r²SCAN+rVV10 gives AgIn₂AsTe₂ in I-4m2 a pressure derivative of the band gap of 60.8 meV/GPa, a calculated change in band gap per unit volumetric strain of -2.99 eV, a calculated hydrostatic deformation potential of the lowest direct gap (dE/d ln V) of -2.99 eV and a hydrostatic bulk modulus of 49.2 GPa.
r²SCAN gives Ba₃ZnPtO₆ in R-3c a pressure derivative of the band gap of 14.3 meV/GPa, a calculated change in band gap per unit volumetric strain of -1.59 eV, a calculated hydrostatic deformation potential of the lowest direct gap (dE/d ln V) of -2.12 eV and a hydrostatic bulk modulus of 111 GPa.
r²SCAN predicts that YBO₂Se in Cmc2₁ has a pressure derivative of the band gap of -41.3 meV/GPa, a calculated change in band gap per unit volumetric strain of 2.18 eV, a calculated hydrostatic deformation potential of the lowest direct gap (dE/d ln V) of -0.20 eV and a hydrostatic bulk modulus of 52.9 GPa.
r²SCAN gives CaBiAlO₄ in Cmcm a pressure derivative of the band gap of -3.4 meV/GPa, a calculated change in band gap per unit volumetric strain of 0.33 eV, a calculated hydrostatic deformation potential of the lowest direct gap (dE/d ln V) of 0.39 eV and a hydrostatic bulk modulus of 96.5 GPa.
r²SCAN+U gives CaYFe₂O₆ in Pmn2₁ a pressure derivative of the band gap of -18.6 meV/GPa, a calculated change in band gap per unit volumetric strain of 3.11 eV, a calculated hydrostatic deformation potential of the lowest direct gap (dE/d ln V) of 2.76 eV, a d(log moment)/d(log volume) of 0.23 and a hydrostatic bulk modulus of 167 GPa.
r²SCAN+rVV10 predicts that AsF5 in P63/mmc has a pressure derivative of the band gap of -25.2 meV/GPa, a calculated change in band gap per unit volumetric strain of 0.40 eV, a calculated hydrostatic deformation potential of the lowest direct gap (dE/d ln V) of 0.40 eV and a hydrostatic bulk modulus of 15.8 GPa.
r²SCAN gives Mg₂SnNb₂O₈ in C2/c a pressure derivative of the band gap of -54.8 meV/GPa, a calculated change in band gap per unit volumetric strain of 6.08 eV, a calculated hydrostatic deformation potential of the lowest direct gap (dE/d ln V) of 6.06 eV and a hydrostatic bulk modulus of 111 GPa.
r²SCAN predicts that Na₆MnS₄ in P6₃mc has a pressure derivative of the band gap of 68.4 meV/GPa, a calculated change in band gap per unit volumetric strain of -2.26 eV, a calculated hydrostatic deformation potential of the lowest direct gap (dE/d ln V) of -2.26 eV, a d(log moment)/d(log volume) of 0.01 and a hydrostatic bulk modulus of 33.0 GPa.
r²SCAN+rVV10 gives La₂SiO₄I₂ in P-1 a pressure derivative of the band gap of 25.0 meV/GPa, a calculated change in band gap per unit volumetric strain of -0.57 eV, a calculated hydrostatic deformation potential of the lowest direct gap (dE/d ln V) of -0.57 eV and a hydrostatic bulk modulus of 22.9 GPa.
r²SCAN+rVV10 gives Ba₂CaAl₂Sb₄ in C2/m a pressure derivative of the band gap of -48.5 meV/GPa, a calculated change in band gap per unit volumetric strain of 1.80 eV, a calculated hydrostatic deformation potential of the lowest direct gap (dE/d ln V) of 1.85 eV and a hydrostatic bulk modulus of 37.1 GPa.
r²SCAN+U+rVV10 predicts that Al₂TiBr₈ in Pnnm has a pressure derivative of the band gap of -68.1 meV/GPa, a calculated change in band gap per unit volumetric strain of 0.68 eV, a calculated hydrostatic deformation potential of the lowest direct gap (dE/d ln V) of 0.64 eV, a d(log moment)/d(log volume) of 0.01 and a hydrostatic bulk modulus of 10.0 GPa.
r²SCAN+U+rVV10 predicts that VNCl₄ in P-1 has a pressure derivative of the band gap of -91.8 meV/GPa, a calculated change in band gap per unit volumetric strain of 1.16 eV, a calculated hydrostatic deformation potential of the lowest direct gap (dE/d ln V) of 0.87 eV and a hydrostatic bulk modulus of 12.6 GPa.
r²SCAN predicts that InGaF4 in C2/c has a pressure derivative of the band gap of -145 meV/GPa, a calculated change in band gap per unit volumetric strain of 5.89 eV, a calculated hydrostatic deformation potential of the lowest direct gap (dE/d ln V) of 5.89 eV and a hydrostatic bulk modulus of 40.7 GPa.
r²SCAN+rVV10 gives SnAs₂Se₄ in R-3m a pressure derivative of the band gap of -74.9 meV/GPa, a calculated change in band gap per unit volumetric strain of 2.81 eV, a calculated hydrostatic deformation potential of the lowest direct gap (dE/d ln V) of 5.71 eV and a hydrostatic bulk modulus of 37.6 GPa.
r²SCAN gives Cu₁₀ZnFe₄Sn₅S₂₀ in I-42m a pressure derivative of the band gap of 18.4 meV/GPa, a calculated change in band gap per unit volumetric strain of -1.41 eV, a d(log moment)/d(log volume) of 0.18 and a hydrostatic bulk modulus of 76.6 GPa.
r²SCAN predicts that Ag₄SiP₈ in I4₁/a has a pressure derivative of the band gap of 11.4 meV/GPa, a calculated change in band gap per unit volumetric strain of -0.91 eV, a calculated hydrostatic deformation potential of the lowest direct gap (dE/d ln V) of -1.37 eV and a hydrostatic bulk modulus of 80.0 GPa.